Calculated properties

Calculations on wurtzite-type GaN with lutetium substituted on 16.7% of the cation sites ((0001) film, +3% biaxial strain, one Ga40Lu8N48 SQS) with r2SCAN+rVV10 (remark: not checked against measurements) yield an a lattice parameter of 3.363 angstrom and a lattice parameter c of 5.106 angstrom.

With HSE06-D3(BJ)//r2SCAN+rVV10, we obtain for the etch step (*N)2HfF2 + HCl(g) → (*N)HfClF2 + *NH (HCl breaking the Hf-N back bond; once the site has reacted with 1 HF; Hf in place of the reacting Si atom; the site also has a dative bond to *NH; the site also has a dative bond to *NH2) on β-Si3N4(0001) with 6.0 NH2 and 6.0 NH per nm² (1.50 nm² cell) (remark: not checked against measurements; other bonds change too) a reaction energy from separated reactants to product at the most favorable site found of -1.27 eV.

With rev-vdW-DF2, we obtain for H2* → 2 H* on CH2CHCH2-precovered Rh(111) (2.0 CH2CHCH2/nm²) (supercell area of 1.01 nm²) (remark: not checked against measurements; it may split as it lands) an energy of reaction with all species adsorbed separately of -0.64 eV.

Calculations on the As_i defect in Si (total magnetic moment 0 μB for q = +3 and 1 μB for q = +2) with HISS (remark: the same atoms are lower as another defect; it has rearranged away from the named sites; one charge is never the lowest (negative U); the carrier changes its orbital on the way; one vibration describes it poorly; such barriers missed their lab check, and real ones can be far lower) yield a classical h⁺ capture barrier (CCD curve crossing, q_initial = +2) of 0.15 eV.